DFT results

We ran r2SCAN+rVV10, for the best-conducting or the mean polarisation on strontium niobium oxide (Sr₆Nb₇O₂₁) (R3̄) and found that its lowest plasmon resonance energy (max-conductivity or avg. polarization) is 2.06 eV.

We ran r2SCAN, for the best-conducting or the mean polarisation on copper gallium silicide (Cu₃₇Ga₉Si₆) (R3m) (remark: above a zero of ε1 at 0.78 eV that is too damped to count) and found that its lowest plasmon resonance energy (max-conductivity or avg. polarization) is 15.41 eV.

When strontium neodymium telluride (SrNd₃Te₄) (Pm3̄m) is calculated with r2SCAN, for the best-conducting or the mean polarisation, the lowest plasmon resonance energy (max-conductivity or avg. polarization) is 1.94 eV.

We ran r2SCAN, for the best-conducting or the mean polarisation on Pt₂ZnAlGeSi (Pnma) (remark: above a zero of ε1 at 2.73 eV that is too damped to count) and found that its lowest plasmon resonance energy (max-conductivity or avg. polarization) is 17.37 eV.

When Mg₁₄Ti₇O₁₂N₉ (P3m1) is calculated with r2SCAN, for the best-conducting or the mean polarisation, the lowest plasmon resonance energy (max-conductivity or avg. polarization) is 1.75 eV.

We ran r2SCAN, for the best-conducting or the mean polarisation on Zr₃C₂Cl₂ (P3m1) (remark: above a zero of ε1 at 0.36 eV that is too damped to count) and found that its lowest plasmon resonance energy (max-conductivity or avg. polarization) is 11.91 eV.

When Ca₃LaTa₄C₂N₆ (R3̄m) is calculated with r2SCAN, for the best-conducting or the mean polarisation (remark: above a zero of ε1 at 1.45 eV that is too damped to count), the lowest plasmon resonance energy (max-conductivity or avg. polarization) is 14.47 eV.

We ran r2SCAN, for the best-conducting or the mean polarisation on magnesium hafnium nitride (MgHf₂N₃) (Immm) and found that its lowest plasmon resonance energy (max-conductivity or avg. polarization) is 2.35 eV.

We ran PBEsol, for the best-conducting or the mean polarisation on La2Nb12W3O37 (C2/m) (wavelength: 633, thickness: 10) and found that its lowest plasmon resonance energy (max-conductivity or avg. polarization) is 1.77 eV.

When calcium lanthanum yttrium telluride (CaLaY₂Te₄) (P4/mmm) (wavelength: 555, thickness: 200) is calculated with PBEsol, for the best-conducting or the mean polarisation (remark: above a zero of ε1 at 1.67 eV that is too damped to count), the lowest plasmon resonance energy (max-conductivity or avg. polarization) is 14.88 eV.

We ran r2SCAN, for the best-conducting or the mean polarisation on lithium magnesium mercury silicide (LiMg₄HgSi) (P4/mmm) (remark: above a zero of ε1 at 1.32 eV that is too damped to count) and found that its lowest plasmon resonance energy (max-conductivity or avg. polarization) is 11.64 eV.

We ran r2SCAN, for the best-conducting or the mean polarisation on CaAl3 (R-3m) and found that its lowest plasmon resonance energy (max-conductivity or avg. polarization) is 13.66 eV.

When LiMgZnNb3N6 (C2) is calculated with r2SCAN, for the best-conducting or the mean polarisation, the lowest plasmon resonance energy (max-conductivity or avg. polarization) is 1.44 eV.

When intermetallic AuInGa (R3̄m) is calculated with r2SCAN, for the best-conducting or the mean polarisation, the lowest plasmon resonance energy (max-conductivity or avg. polarization) is 10.97 eV.

We ran r2SCAN, for the best-conducting or the mean polarisation on intermetallic MgPtSn (P6̄2m) (remark: above a zero of ε1 at 1.50 eV that is too damped to count) and found that its lowest plasmon resonance energy (max-conductivity or avg. polarization) is 16.09 eV.

When Ca2Y2TeSe3 (R-3m) is calculated with r2SCAN, for the best-conducting or the mean polarisation (remark: above a zero of ε1 at 1.25 eV that is too damped to count), the lowest plasmon resonance energy (max-conductivity or avg. polarization) is 2.00 eV.

When Mo2C8O2NCl4 (Amm2) (wavelength: 633, thickness: 10) is calculated with PBEsol, for the best-conducting or the mean polarisation, the lowest plasmon resonance energy (max-conductivity or avg. polarization) is 2.35 eV.

We ran r2SCAN, for the best-conducting or the mean polarisation on Y₂Sc₄SiS₅ (Cmmm) (remark: above a zero of ε1 at 1.86 eV that is too damped to count) and found that its lowest plasmon resonance energy (max-conductivity or avg. polarization) is 11.80 eV.

We ran r2SCAN, for the best-conducting or the mean polarisation on Lu2Sc4SiS5 (C2/m) (remark: above a zero of ε1 at 1.87 eV that is too damped to count) and found that its lowest plasmon resonance energy (max-conductivity or avg. polarization) is 18.81 eV.

We ran r2SCAN, for the best-conducting or the mean polarisation on ordered Cd₀.₅Zn₀.₅Ga (P4₂/mnm) and found that its lowest plasmon resonance energy (max-conductivity or avg. polarization) is 11.47 eV.

We ran r2SCAN, for the best-conducting or the mean polarisation on SrNiH3 (P63/mmc) (remark: above a zero of ε1 at 0.19 eV that is too damped to count) and found that its lowest plasmon resonance energy (max-conductivity or avg. polarization) is 1.49 eV.

We ran r2SCAN, for the best-conducting or the mean polarisation on CsBa₇Ta₄Nb₄O₂₄ (P4mm) and found that its lowest plasmon resonance energy (max-conductivity or avg. polarization) is 2.09 eV.

When zeta-Mn₂N is calculated with r2SCAN, for the best-conducting or the mean polarisation (remark: above a zero of ε1 at 0.31 eV that is too damped to count), the lowest plasmon resonance energy (max-conductivity or avg. polarization) is 12.02 eV.

We ran r2SCAN, for the best-conducting or the mean polarisation on titanium tantalum nitride (Ti₄TaN₄) (I4/m) (remark: above a zero of ε1 at 4.14 eV that is too damped to count) and found that its lowest plasmon resonance energy (max-conductivity or avg. polarization) is 15.91 eV.

We ran r2SCAN, for the best-conducting or the mean polarisation on hafnium nitride (Hf₂₄N₂₃) (P31m) (wavelength: 633, thickness: 10) (remark: above a zero of ε1 at 3.51 eV that is too damped to count) and found that its lowest plasmon resonance energy (max-conductivity or avg. polarization) is 18.72 eV.

When NbMo2Al (P4122) is calculated with r2SCAN, for the best-conducting or the mean polarisation (remark: above a zero of ε1 at 0.45 eV that is too damped to count), the lowest plasmon resonance energy (max-conductivity or avg. polarization) is 20.72 eV.

We ran r2SCAN, for the best-conducting or the mean polarisation on rhodium gallium germanide (Rh₃Ga₃Ge₄) (Im3̄m) (remark: above a zero of ε1 at 1.21 eV that is too damped to count) and found that its lowest plasmon resonance energy (max-conductivity or avg. polarization) is 17.48 eV.

When intermetallic Pd₄ZnAl₃ (R3) is calculated with r2SCAN, for the best-conducting or the mean polarisation (remark: above a zero of ε1 at 2.55 eV that is too damped to count), the lowest plasmon resonance energy (max-conductivity or avg. polarization) is 17.91 eV.

When Cs8Te (I4/m) is calculated with r2SCAN, for the best-conducting or the mean polarisation, the lowest plasmon resonance energy (max-conductivity or avg. polarization) is 2.04 eV.

We ran r2SCAN+rVV10, for the best-conducting or the mean polarisation on Mg2Pd2GeTe (P-4m2) and found that its lowest plasmon resonance energy (max-conductivity or avg. polarization) is 2.24 eV.

We ran r2SCAN, for the best-conducting or the mean polarisation on sodium arsenide (Na₂As) (P6̄2m) and found that its lowest plasmon resonance energy (max-conductivity or avg. polarization) is 3.13 eV.

When BaCd2Zn4 (I4/mmm) is calculated with r2SCAN, for the best-conducting or the mean polarisation (remark: above a zero of ε1 at 1.59 eV that is too damped to count), the lowest plasmon resonance energy (max-conductivity or avg. polarization) is 9.73 eV.